DFT results

[r2SCAN] diffusion of the pair of substitutional Cl and a vacancy on Sc sites along the Σ5 (210)[001] symmetric tilt grain boundary in L12 Al3Sc (remark: not checked against measurements): defect segregation energy, E_seg, from the Al₃Sc bulk to the boundary (negative for attraction) = -1.92 eV